Simulation summary

porous methylated silica glass (SiCOH) containing two CH3 groups per three Si (modeled by Si₂₇C₁₈O₄₅H₅₄), one Kr atom, one amorphous cell, at the diffusion path's bottleneck, nearest atom 2.69 Å from its center in the gas-free matrix, minimum penetrant–matrix distance Kr–H 2.78 Å
functional: r2SCAN on r2SCAN+rVV10 geometries
remark: not checked against measurements; the glass is a bond-switching model
overall permeation barrier along the optimal minimum-energy path (MEP) through the glass, referenced to the isolated gas species: 0.06 eV
bottleneck energy of the easiest diffusion path through the glass, relative to the most stable site: 0.13 eV

Ge-doped 3C-SiC (F-43m, 7.6×10²⁰ cm⁻³, 1.56% of Si sites substituted), periodic neutral impurities, r2SCAN lattice of the undoped host, spin-orbit coupling neglected
functional: r²SCAN
remark: not checked against measurements
doping-induced valence band edge shift (aligned at the host cores): 0.006 eV
Bloch character retained by the valence band edge: 99 %
Ge contribution to the valence band maximum: 0.7 %
CBM energy of the doped crystal relative to the pristine CBM, after alignment at the host cores: 0.010 eV
unfolded weight at the conduction band edge E_c: 100 %
CBM weight on Ge: 1.2 %

reaction SiHBrI(g) + e⁻ → SiHI⁺(g) + Br⁻(g) + e⁻
functional: PBE0-D3(BJ)//ωB97X-D3(BJ)
remark: not checked against measurements
thermodynamic threshold energy at 0 K: 8.21 eV

Si dangling bond (two Si and one O back bonds) near the interface of HfO₂ on Si(001) with a SiO₂ interlayer, 0.6 Å into the Si from interface 1, the upper (001) face of Si against SiO2, total charge 0, reaction: Si• + HF → Si-F + H
functional: HSE06 + transition-state theory with a kT/h prefactor
remark: one path at one site in one model; the released atom ends up bonded, not free; not checked against measurements
log10(k_reverse [s⁻¹]) at 125 °C, incl. ZPE: -7.1
log10(k_reverse [s⁻¹]) at 400 °C, incl. ZPE: 1.3